Crystal; Space group; Case; Theory; Remark; Energy of formation [eV]
TiP-type HfP; P63/mmc; neutral P_{Hf}, 32-atom supercell, Hf-rich conditions; r2SCAN+D3(BJ)-ATM+SOC; doubtful: it includes the strain energy of another functional's geometry; 7.06
MnRu3; P63/mmc; neutral Va_{Mn}, 24-atom supercell, Mn-rich conditions; PBEsol; -; 2.85
GeSi5; I-4m2; neutral Va_{Si} (site 3 of 3), 30-atom supercell, Ge-rich conditions; PET-MAD-S 1.6 (machine-learned potential); -; 3.64
Ti2GaAl; Pmmm; neutral Va_{Ga}, 32-atom simulation cell, with respect to the elemental phases; r2SCAN+SOC; doubtful: it includes the strain energy of another functional's geometry; 3.02
GeSi2C2Sn; P3m1; neutral Sn-on-C antisite (next to 3 Si and 1 Sn), 24-atom cell, from the pure elements; PW91; doubtful: it includes the strain energy of another functional's geometry; 1.11
Cu2InAlO4; Pnnm; neutral In_{Al}, 32-atom simulation cell, with respect to the elemental phases; PET-OMat-S (machine-learned potential); -; 3.83
Ta6InPb; Pm-3; neutral Va_{Pb}, 32-atom simulation cell, with respect to the elemental phases; PBEsol; doubtful: it includes the strain energy of another functional's geometry; 3.31
BaSrZn2Ge2; P-6m2; neutral Ba vacancy, 24-atom cell, from the pure elements; WC; doubtful: it includes the strain energy of another functional's geometry; 3.26
Mg14AgSb; P-6m2; neutral Mg_{i}, 32-atom simulation cell, with respect to the elemental phases; r²SCAN; -; 1.36
Li3PS2Se2; P-421m; neutral Li_{Se}, 32-atom simulation cell, with respect to the elemental phases; PBE; -; 0.76
MnHfO3; R3c; neutral Va_{O}, 40-atom simulation cell, with respect to the elemental phases; r²SCAN; doubtful: it includes the strain energy of another functional's geometry; 6.25
NbRu2Ir; P4/mmm; neutral Va_{Ir}, 32-atom simulation cell, with respect to the elemental phases; PET-OMAD-S (machine-learned potential); -; 3.09
layered α-LiAlO2; -; neutral Va_{Al}, 64-atom simulation cell, with respect to the elemental phases; PBE; doubtful: it includes the strain energy of another functional's geometry; 11.44
HfZr3NbN5; Cm; neutral N vacancy (next to 1 Hf and 5 Zr), 30-atom cell, from the pure elements; SevenNet-0 (machine-learned potential); -; 3.10
Be2ZnCd3Te6; P1; neutral Va_{Te} (site 4 of 6), 36-atom simulation cell, with respect to the elemental phases; PBEsol+D3(BJ); doubtful: it includes the strain energy of another functional's geometry; 3.33
beta-Si3N4; -; neutral Va_{Si}, 28-atom supercell, N-rich conditions; LAK; doubtful: it includes the strain energy of another functional's geometry; 8.86
layered LiCoO2; -; neutral Co_{Li}, +2% biaxial (0001) strain, 28-atom supercell, elemental reference states; PBE; -; 4.03
In4TeSe2S; R3m; neutral Va_{S}, 32-atom simulation cell, with respect to the elemental phases; PBE+D3(BJ); -; 2.69
CdHg2ZnS4; Amm2; neutral Li interstitial, 32-atom cell, from the pure elements; PBEsol; -; -0.70
Cd2Sn2SSe3; R3m; neutral Cd vacancy (next to 3 S and 3 Se), 32-atom cell, from the pure elements; RPBE; doubtful: it includes the strain energy of another functional's geometry; -0.01
CdPtF6; R-3; neutral F interstitial, 32-atom cell, from the pure elements; SevenNet-0+D3(BJ) (machine-learned potential); -; 0.08
Ga2AsSb; P3m1; neutral Ga vacancy (next to 1 As and 3 Sb), 36-atom cell, from the pure elements; LDA; doubtful: it includes the strain energy of another functional's geometry; 2.22
InGaPSb; Pmm2; neutral P-on-Sb antisite, under -1.6% of biaxial strain in the (001) plane (on the ordered crystal's own axes), 32-atom cell, from the pure elements; LDA; doubtful: it includes the strain energy of another functional's geometry; -0.08
Pt3SeS5; P3m1; neutral Va_{S} (site 3 of 5), 36-atom simulation cell, with respect to the elemental phases; optB88-vdW; doubtful: it includes the strain energy of another functional's geometry; 1.89
TaSiC2; P63mc; neutral Si_{C} (next to 1 Si and 3 Ta), 32-atom simulation cell, with respect to the elemental phases; r2SCAN+rVV10; doubtful: it includes the strain energy of another functional's geometry; 3.02
zinc blende SnGe; -; neutral Sn_{i}, 32-atom supercell, Sn-rich conditions; r²SCAN; -; 3.72
SnGe2SiO8; Cmm2; neutral O vacancy (next to 2 Ge and 1 Si), 24-atom cell, from the pure elements; PBE; -; 4.13
RuAl2; I4/mmm; neutral H interstitial, 27-atom cell, Ru-rich; PET-OMat-S (machine-learned potential); -; 0.88
ZnAlInSe4; I-4; neutral Al vacancy, 35-atom cell, from the pure elements; PBE; doubtful; 4.95
SnGeSi10; Cm; neutral Ge_{i}, 36-atom simulation cell, with respect to the elemental phases; PBEsol; doubtful; 2.86
Bi2InSbTe6; -; neutral Va_{Te} (site 4 of 6) in a sheet, 20-atom simulation cell, with respect to the elemental phases; PBEsol; -; 1.75
Mg3H4O5; P-3m1; neutral H vacancy (site 1 of 2), 48-atom cell, from the pure elements; rev-vdW-DF2; -; 2.69